gaseous Pt(CO)3(PMe3), name: tricarbonyl(trimethylphosphine)platinum; ωB97X-D3(BJ); Pt–C distance (center to ligand): 1.954 Å; r(Pt-P): 2.328 Å; angle subtended at Pt by two C atoms: 113 °; angle between the Pt–C and Pt–P bonds: 106 °
an interstitial O2 molecule in amorphous Ga-Zn oxide (Ga:Zn = 1:2), at a site beside a void where it rests at charge 0 as a triplet O2 molecule, with O bonded to no metal, and O bonded to Zn at 2.49 Å, Fermi level at the conduction band minimum, against O2 gas; HSE06 (remark: a learned potential made the glass; not checked against measurements, and a related check on crystals missed; without dispersion; one site in one model); E_form, charge state 0: 0.49 eV; E_form, charge state -1: -0.22 eV; E_form, charge state -2: -0.83 eV
polar orthorhombic (Pca21) Hf0.5Zr0.5O2 with uncompensated vacancies on 1.56% of the O sites, (111) film at +2% biaxial strain, one quasi-random Hf16Zr16O63 cell, uniform polarization reversal with oxygen crossing the cation planes, through Pbcm; HSE06 on r²SCAN+rVV10 geometries (remark: not checked against measurements); polarisation switching barrier: 189.6 meV per formula unit
amorphous Ga₂O₃, Ga atom (bonded to 4 O; to 5 O without the defect; 3.61 Å from the defect) at an O vacancy with one H 2.5 Å away (charge -1; as H on metal; the missing O was bonded to 3 Ga; the metals nearest to the vacant site are Ga at 1.1 Å, Ga at 1.6 Å, Ga at 2.5 Å, Ga at 3.1 Å and Ga at 3.4 Å); r2SCAN (remark: not checked against measurements; a learned potential made the glass; metals trap two of the electrons; without the cell's charged background, about 0.2 eV higher per unit of positive charge; with the core hole its sign may differ); initial-state contribution to the Ga 1s binding energy shift from the average over Ga atoms in the defect-free film: -0.10 eV; initial-state ΔBE(Ga 1s) vs. the same atom without the defect: 0.00 eV
bare (0001) surface of β-Si₃N₄ in a reconstructed form, one impact of a neutral 25 eV Ar atom, incident along the normal, aimed at a point 0.1 Å from the highest atom, which is N, on a line that passes 0.10 Å from N at the top and 1.47 Å from Si 0.6 Å below the top, slab at 0 K; r²SCAN molecular dynamics (remark: not checked against measurements; one trajectory, not a mean); number of target bonds broken and not re-formed: 0.00
HfO₂:La (6.25 cat%) in the monoclinic P21/c phase with compensating V_O on 1.56% of sites, clamped to the polar phase's (111) plane at +3% biaxial strain, in its own lowest orientation, one quasi-random Hf30La2O63 cell; PBEsol (remark: not checked against measurements); shortest cell edge in the pseudocubic setting: 4.994 Å; intermediate axis length of the pseudocubic unit cell: 5.160 Å; length of the longest pseudocubic cell edge: 5.343 Å
a regular Ge-Ge bond with added H near the interface of nitrided GeO2 on Ge(001), 1.1 Å into the Ge from interface 2; HISS (remark: one site in one model; a metastable level in HSE06; the passivant doesn't stay bonded at the defect; the defect moves or rebonds away from this site; the same calculation in HSE06 missed its lab check); defect level (+1/0) above EV of germanium: 0.71 eV
α-quartz SiO₂ (P3₂21), N–F complex (N_O–Fᵢ), net spin 0 μB at charge 0 and 1 μB at charge -1; HISS (remark: this method missed its lab check); trap level Et − Ev (0/1-): 5.16 eV; trap depth Ec − Et (0/1-): 3.81 eV
solid Y(C10H10F7O2)3(bipy) (C10H10F7O2 has SMILES CC(C)(C)C(=O)C=C([O-])C(F)(F)C(F)(F)C(F)(F)F), molecular crystal, space group P21/c, 4 formula units per primitive cell, hypothetical packing copied from the Dy analogue; rev-vdW-DF2 (remark: this method missed its lab check on differences between like compounds; this functional's sublimation energies depend on the pseudopotentials); sublimation energy excluding zero-point and thermal contributions: 193.0 kJ mol⁻¹; Δ_subH at 298 K (approximated by static Δ_subE − 2RT): 188.0 kJ mol⁻¹; ΔE (crystal → unrelaxed gas-phase molecules): 214.7 kJ mol⁻¹; negative of the monomer deformation energy in the crystal (−E_def): -21.8 kJ mol⁻¹
rhombohedral LaAlO3 (R-3c), F on O's site next to N on O's site, charge 0, atom: N with 2 Al at 1.88 to 1.91 Å and 4 La at 2.52 to 2.76 Å, part of the defect; r2SCAN; N Bader charge q (ground state): -2.02 e
column-ordered wurtzite AlN with dopants occupying complete c-axis columns (Mg on 25% and Hf on 25% of all cation sites), stress-free, Al24Mg12Hf12N48 cell, uniform polarization reversal through the layered hexagonal structure; PBEsol (remark: the same calculation in r2SCAN+rVV10 missed its lab check; real films switch at far lower fields); Ec,int from the path's maximum slope, forward direction: 6.6 MV/cm; intrinsic coercive field for backward switching, from the steepest slope of the energy path: 6.7 MV/cm
Ta (Im3̄m), substitutional Mo on the Ta site at the 1/2⟨111⟩ edge dislocation, Burgers vector 1/2⟨111⟩, line along ⟨112⟩, glide plane (110), one defect per 8.0 Å of line; RPBE on PBEsol geometries (remark: the same calculation in r2SCAN missed its lab check); defect–dislocation interaction energy, with attraction counted as positive: 0.12 eV
SiBrI* dissociation to SiI* and Br* on Mo/Si-terminated t-MoSi₂(110); r²SCAN+rVV10//rev-vdW-DF2 (remark: not checked against measurements); reaction energy relative to isolated adsorbed species, without coadsorbate interactions: -0.25 eV
GaSb:Ge (F-43m, [Ge] = 1.1×10²¹ cm⁻³, 6.25% of the Sb sublattice), periodic array of neutral dopants, at the undoped r2SCAN+rVV10 lattice, no spin-orbit coupling; LAK on r²SCAN geometries (remark: the same calculation in HSE06 missed its lab check); calculated shift in bandgap energy from the undoped to the doped crystal (host-like band edges): -0.070 eV
bond-breaking step NH₃* → NH₂* + H* on bromine-precovered molybdenum (321), 7.2 Br nm⁻², 1.11 nm² cell; harmonic transition-state theory on optB88-vdW//rev-vdW-DF2 (remark: the same calculation in rev-vdW-DF2 missed its lab check on clean surfaces' barriers); base-10 logarithm of the forward reaction rate constant in s⁻¹ at 200 °C: 4.2; base-10 logarithm of the forward reaction rate constant in s⁻¹ at 300 °C: 5.7; base-10 logarithm of the forward reaction rate constant in s⁻¹ at 400 °C: 6.7; log10 kb (s⁻¹ per site, unit coverages) at 300 °C: -2.4
non-crystalline In–Ga–Zn oxide with [In]:[Ga]:[Zn] = 1:2:1, In atom (neighbours O at 2.08, 2.16, 2.17, 2.23 and 2.27 Å; nearest metal Ga at 2.93 Å; 3.03 Å from the defect) at an O vacancy (charge +2; the missing O was bonded to 1 In, 1 Ga and 1 Zn; nearest metals Ga at 1.9 Å, Zn at 2.1 Å, In at 3.0 Å, In at 3.1 Å and In at 3.4 Å); r2SCAN (remark: not checked against measurements; a learned potential made the glass; the structure isn't a minimum in HSE06; includes a lasting rearrangement of the glass; without the cell's charged background, about 0.2 eV higher per unit of positive charge; with the core hole its sign may differ); initial-state contribution to the In 1s binding energy shift from the average over In atoms in the defect-free film: 1.19 eV; initial-state ΔBE(In 1s) vs. the same atom without the defect: 0.61 eV